Simulation summary

| Crystal | Space group | Theory | Result |
|---|---|---|---|
| NiPd4AlP | P4/mmm | r²SCAN | electrons per atom (filled shells, Ni 3d) 8.9; band centre from the Fermi level (filled shells, Ni 3d) -1.29 eV; electrons per atom (filled shells, Pd 4d) 9.2; band centre from the Fermi level (filled shells, Pd 4d) -3.71 eV; electrons per atom (filled shells, Al 3p) 2.1; band centre from the Fermi level (filled shells, Al 3p) -4.10 eV |
| La2RuPt | P4/mmm | r²SCAN | electrons per atom (filled shells, Pt 5d) 9.0; band centre from the Fermi level (filled shells, Pt 5d) -3.11 eV |
| Fe2IrPt5 | Pbam, orthorhombic | r²SCAN | electrons per atom (filled shells, Fe 3d) 6.4; band centre from the Fermi level (filled shells, Fe 3d) -4.10 eV; electrons per atom (filled shells, Ir 5d) 8.0; band centre from the Fermi level (filled shells, Ir 5d) -3.20 eV; electrons per atom (filled shells, Pt 5d) 8.9; band centre from the Fermi level (filled shells, Pt 5d) -3.81 eV |
| La3YTe6 | P21/c | r²SCAN+rVV10 | electrons per atom (filled shells, La 5d) 1.8; electrons per atom (filled shells, La 4f) 0.2; band centre from the valence band top (filled shells, La 4f) -1.29 eV; electrons per atom (filled shells, Y 4d) 1.9; electrons per atom (filled shells, Te 5s) 1.7; band centre from the valence band top (filled shells, Te 5s) -10.31 eV |
| CsF6K2Rb3 | C2/m, monoclinic | r²SCAN | electrons per atom (filled shells, F 2p) 5.8; band centre from the valence band top (filled shells, F 2p) -0.44 eV |
| Pd2TaTe3 | P21/m, monoclinic | r²SCAN+rVV10 | electrons per atom (filled shells, Pd 4d) 9.3; band centre from the Fermi level (filled shells, Pd 4d) -3.26 eV; electrons per atom (filled shells, Ta 5d) 4.0; band centre from the Fermi level (filled shells, Ta 5d) -2.74 eV; electrons per atom (filled shells, Te 5s) 1.8; band centre from the Fermi level (filled shells, Te 5s) -11.45 eV |
| AlAuLu | P-62m, hexagonal | r²SCAN | electrons per atom (filled shells, Lu 5d) 2.2; band centre from the Fermi level (filled shells, Lu 5d) -2.79 eV; electrons per atom (filled shells, Lu 4f) 14; band centre from the Fermi level (filled shells, Lu 4f) -5.03 eV; electrons per atom (filled shells, Au 5d) 9.5; band centre from the Fermi level (filled shells, Au 5d) -5.61 eV |
| Hf2N3Sc | P-3m1, trigonal | r²SCAN | electrons per atom (filled shells, Sc 3d) 1.5; band centre from the Fermi level (filled shells, Sc 3d) -4.20 eV; electrons per atom (filled shells, Hf 5d) 2.3; band centre from the Fermi level (filled shells, Hf 5d) -4.82 eV; electrons per atom (filled shells, N 2p) 4.2; band centre from the Fermi level (filled shells, N 2p) -5.38 eV |
| Ag3Se6SnY2 | C2/m, monoclinic | r²SCAN | electrons per atom (filled shells, Ag 4d) 9.9; band centre from the Fermi level (filled shells, Ag 4d) -3.61 eV; electrons per atom (filled shells, Y 4d) 1.8; electrons per atom (filled shells, Sn 5s) 1.7; band centre from the Fermi level (filled shells, Sn 5s) -6.29 eV; electrons per atom (filled shells, Sn 5p) 1.8 |
| Cs2CuF6Pb | I4/mmm, tetragonal | r²SCAN+U | electrons per atom (filled shells, Cu 3d) 9.1; band centre from the valence band top (filled shells, Cu 3d) -3.42 eV; electrons per atom (filled shells, F 2p) 5.7; band centre from the valence band top (filled shells, F 2p) -3.08 eV |
| CaYTi2O6 | Pc | r²SCAN+U | electrons per atom (filled shells, Y 4d) 1.2; band centre from the valence band top (filled shells, Y 4d) -5.59 eV; electrons per atom (filled shells, Ti 3d) 2.0; band centre from the valence band top (filled shells, Ti 3d) -4.93 eV; electrons per atom (filled shells, O 2p) 5.0; band centre from the valence band top (filled shells, O 2p) -5.01 eV |
| AlCo2Sc8 | C2/m, monoclinic | r²SCAN | electrons per atom (filled shells, Sc 3d) 1.9; band centre from the Fermi level (filled shells, Sc 3d) -1.36 eV; electrons per atom (filled shells, Co 3d) 7.9; band centre from the Fermi level (filled shells, Co 3d) -1.93 eV; electrons per atom (filled shells, Al 3p) 3.0; band centre from the Fermi level (filled shells, Al 3p) -1.76 eV |